{"compound": "electron-induced loss of a singly charged fluorine cation from gas-phase CoF₂(NH₂) leaving neutral CoF(NH₂) and 2 free electrons", "method": "CCSD(T)//ωB97X-D3(BJ)", "remark": "not checked against measurements", "thermochemical reaction threshold ΔE(0 K) [eV]": 20.87}
{"compound": "gaseous Hf(MeCp)(NMe2)⁻", "system": "anion of: (dimethylamido)(methylcyclopentadienyl)hafnium", "method": "ωB97M-V//ωB97X-D3(BJ)", "ground state multiplicity M": 2}
{"compound": "diamond cubic Si", "space_group": "Fd-3m", "system": "S on Si's site next to interstitial Ni, net spin 0 μB at charge 0 and 1 μB at charge -1, in a metastable form at charge 0", "method": "HISS", "remark": "it has rearranged away from the named sites; such barriers missed their lab check, and real ones can be far lower", "classical barrier to electron trapping by the defect in charge state 0, from configuration-coordinate curves [eV]": 0.33, "Marcus electron-capture barrier, q = 0 [eV]": 0.31, "Marcus barrier for hole capture in charge state -1 [eV]": 1.09}
{"compound": "amorphous ternary oxide containing indium and zinc in a mole ratio of 1 to 2", "system": "O atom (bonded to 2 In and 2 Zn; 3.97 Å from the defect) at interstitial H (charge +1; as a hydroxyl; nearest metals Zn at 2.3 Å, Zn at 2.4 Å, In at 2.4 Å, Zn at 2.4 Å and In at 2.8 Å)", "method": "HSE06 on r2SCAN geometries", "remark": "such values missed their lab check; a learned potential made the glass", "¹⁷O NMR quadrupolar coupling parameter C_Q [MHz]": 3.69}
{"compound": "bare Ru(0001)", "system": "reaction MoO2Cl2 → MoO2Cl* + Cl* at a full inhibitor layer of ethanol (bound by EtOH → C2H5O* + ½ H2; 5.7 per nm²), 1.57 nm² cell", "method": "rev-vdW-DF2//r2SCAN+rVV10", "remark": "not checked against measurements; the inhibitors move aside, over an unknown barrier", "reaction energy with the products still adsorbed, referenced to the separated reactants [eV]": -1.60}
{"compound": "bare Ir(111)", "system": "reaction HfCl4 → HfCl3* + Cl*, 1.02 nm² cell", "method": "RPBE//r2SCAN+rVV10", "remark": "not checked against measurements", "reaction energy with the products still adsorbed, referenced to the separated reactants [eV]": 0.33}
{"compound": "the (104)[010] symmetric tilt grain boundary in C11b WSi2", "method": "r²SCAN", "remark": "not checked against measurements", "γGB [J/m2]": 1.869, "excess volume divided by interface area, δV [Å]": 0.22}
{"compound": "interstitial hydrogen in amorphous indium gallium zinc oxide (In:Ga:Zn = 2:1:3)", "method": "r²SCAN", "remark": "a learned potential made the glass; the activation energy is too high, to judge by measurements", "σEm,LR over samples, from the deepest site, q = +1 [eV]": 0.13}
{"compound": "amorphous Al2O3", "system": "reaction Al-O + H2O → Al-OH + H-O of one molecule with one Al-O bond, at one 1.79 Å bond picked as typical, with the attacked Al bonded to 4 O, and the leaving O to 3 Al at angles of 125° and 134° to the bond", "method": "r2SCAN+rVV10", "remark": "not checked against measurements; a learned potential made the glass; other bonds change too; the search is unsure in glasses with a metal", "energy of the pre-reaction complex relative to the gas-phase molecule and the bare glass [eV]": 0.11}
{"compound": "Ca₃Ni₇B₂", "space_group": "#166", "system": "r2SCAN structure", "method": "PBEsol + Boltzmann transport with a constant mean free path", "remark": "the same calculation in r2SCAN missed its lab check; so anisotropic that a polycrystal's value can lie far from the mean", "low-field Hall coefficient R0 for H ∥ a at T = 295 K [×10⁻¹⁰ m³/C]": -12.4, "low-field ordinary Hall coefficient RH at 295 K for B ∥ c [×10⁻¹⁰ m³/C]": 0.998, "ordinary Hall effect (OHE) coefficient averaged over orientations at 295 K (weak field, negative for electrons) [×10⁻¹⁰ m³/C]": -7.96}
{"compound": "am-SiO₂ with a surface OH concentration of 4.1 per nm²", "system": "N atom (in C8H26N4Zr; bonded to 2 C and Zr; one of 2 alike) of reacted Zr(NMe2)4 (turned into C8H26N4Zr (with H2 from the slab, on O)), coverage 0.69 per nm²", "method": "HSE06 ΔSCF on r2SCAN+rVV10 geometries", "remark": "its lab check passed, but had no case like this; one small patch, and a learned potential made the glass; the surface is metastable, as it has a lower form; other products may be lower", "N 1s core-level binding energy (CLBE, from the surface's pre-adsorption vacuum level, aligned to one measured peak) [eV]": 403.37}
{"compound": "CoSi₂ (cobalt disilicide)", "space_group": "#225", "system": "self-supporting film (orientation (111), thickness 0.61 nm), 6 atomic layers, both faces Si-terminated and cut 0.77 Å above the next Co layer, with 8.2 F atoms/nm² adsorbed in an ordered layer on the top face, 300 K, current along [1-21]", "method": "r²SCAN", "remark": "not checked against measurements", "ballistic conductance per width G/W at -0.2 eV relative to the Fermi level [G₀/nm]": 5.72, "ballistic conductance per width G/W at -0.1 eV relative to the Fermi level [G₀/nm]": 5.02, "ballistic conductance per width G/W at +0.1 eV relative to the Fermi level [G₀/nm]": 4.30, "ballistic conductance per width G/W at +0.2 eV relative to the Fermi level [G₀/nm]": 4.72}
{"compound": "hydroxylated m-ZrO₂(1̄11) surface (4.5 bridging OH/nm²)", "system": "reaction [C4H12NSi]* + Ru(EtCp)2 → EtCp* + [C4H12NSi]Ru(EtCp)* (Ru(EtCp)2 = bis(ethylcyclopentadienyl)ruthenium) at a full inhibitor layer of bis(dimethylamino)dimethylsilane (bound by SiMe2(NMe2)2 + H* → SiC4H12N* + C2H7N; 2.3 per nm²), 1.33 nm² cell", "method": "optB88-vdW//r2SCAN+rVV10", "remark": "not checked against measurements; from a constrained structure, not a true saddle; the reference layer relaxed to a lower form", "transition-state level, with the zero of energy at the separated reactants [eV]": 4.92, "surface reaction barrier starting from the adsorbed state [eV]": 5.70}
{"compound": "zinc and hafnium co-doped GaN, rocksalt phase, at 12.5% and 12.5% of the cation sites, respectively", "system": "stress-free, one quasi-random Ga36Zn6Hf6N48 cell", "method": "PBEsol", "remark": "not checked against measurements", "unit-cell parameter a [Å]": 4.287}
{"compound": "metal-insulator-metal structure with Pt(111) electrodes and an amorphous SiO₂ dielectric", "system": "O atom (bonded to 1 Si at 1.62 Å and 2 Pt at 2.13 to 2.14 Å; 1.5 Å outside the electrode's outer plane) in a stack", "method": "r2SCAN ΔSCF", "remark": "atoms' shifts narrowly missed their lab check; one small model of the interface; the stack has a lower, rebuilt form; the oxide's binding energies are probably too high", "binding energy of the oxygen 1s core level from the Fermi energy, calibrated using one experimental line [eV]": 530.24}
{"compound": "gaseous Mo(EtCp)", "system": "name: (ethylcyclopentadienyl)molybdenum", "method": "ωB97M-V without VV10//ωB97X-D3(BJ)", "dipole moment μ [D]": 1.14}
{"compound": "formation of the SiHFI⁺/I⁻ ion pair in electron collisions with free SiHFI₂ molecules", "method": "PBE0-D3(BJ)//ωB97X-D3(BJ)", "remark": "not checked against measurements", "thermochemical reaction threshold ΔE(0 K) [eV]": 7.99}
{"compound": "near-interfacial silicon vacancy in a SiO₂/Si₀.₇₅Ge₀.₂₅ heterostructure ((110) orientation, Si₀.₇₅Ge₀.₂₅ strained in plane to match silicon)", "system": "4.5 Å into the Si0.75Ge0.25 from interface 2, at a site bonded to 1 Ge + 3 Si", "method": "r²SCAN", "remark": "one site in one model; one charge is only metastable; a broken-symmetry spin state; the same calculation in HSE06 missed its lab check", "+1/0 trap level above the Si₀.₇₅Ge₀.₂₅ valence band edge [eV]": -0.36}
{"compound": "gas-phase reaction MoF5(hmds) → MoF5 + hmds", "system": "hmds: bis(trimethylsilyl)amido", "method": "ωB97M(2)//PBE0-D3(BJ)", "remark": "not checked against measurements", "bond dissociation enthalpy at 298 K [kJ mol⁻¹]": 262.1}
{"compound": "gas-phase reaction AlH2(CH3) → AlH2 + CH3", "method": "ωB97M(2)//PBE0-D3(BJ)", "remark": "not checked against measurements", "ΔHr(T = 298 K) [kJ mol⁻¹]": 350.1}
{"compound": "gaseous LaBr3", "system": "name: lanthanum tribromide", "method": "r2SCAN-D4//ωB97X-D3(BJ)", "remark": "not checked against measurements", "adiabatic IP [eV]": 9.28, "EA (vertical) [eV]": 1.57, "EA (adiabatic) [eV]": 1.70, "anion vertical detachment energy [eV]": 1.78}
{"compound": "Rh (rhodium)", "space_group": "#225", "system": "Ni solute atom at an Rh lattice site, coherent TB on (111),", "method": "r²SCAN", "μ(Ni) at the nearest site to the fault plane [μ_B]": 0.80, "m_Ni away from the fault (bulk-like site) [μ_B]": 0.84}
{"compound": "P42/nmc tetragonal Hf₀.₅Zr₀.₅O₂, Lu on 6.25% of cation sites, compensating O vacancies on 1.56% of O sites", "system": "clamped to the polar phase's (111) plane at -2% biaxial strain, in its own lowest orientation, one quasi-random Hf15Zr15Lu2O63 cell", "method": "r2SCAN+rVV10", "remark": "the tetragonal cell is distorted, and is tetragonal only on average", "mean atomic charge of Lu from Bader analysis [e]": 2.23, "mean atomic charge of Hf from Bader analysis [e]": 2.73, "mean atomic charge of Zr from Bader analysis [e]": 2.69, "mean atomic charge of O from Bader analysis [e]": -1.36}
{"compound": "a-Si₃N₄ with 4.3 NH₂/nm² and 4.3 NH/nm²", "system": "reaction N-H* + Hf(NMe2)4 → N-Hf(NMe2)3* + HNMe2 (Hf(NMe2)4 = tetrakis(dimethylamido)hafnium) at a full inhibitor layer of pivalic acid (bound by tBuCOOH + NH2* → C5H9O2* + NH3; 3.4 per nm²), less one molecule per cell,, 1.16 nm² cell", "method": "optB88-vdW//r2SCAN+rVV10", "remark": "not checked against measurements; its edge-sharing tetrahedra may be unusually reactive; one patch of a glass that a learned potential made; the slab has a lower form", "transition-state level, with the zero of energy at the separated reactants [eV]": 1.54, "surface reaction barrier starting from the adsorbed state [eV]": 2.62, "transition-state destabilization by the inhibitor (positive if raised), inhibited minus uninhibited surface at their respective best sites [eV]": 2.48, "reaction energy with the products still adsorbed, referenced to the separated reactants [eV]": 1.15, "ΔE, separated reactants → separated products [eV]": 0.88}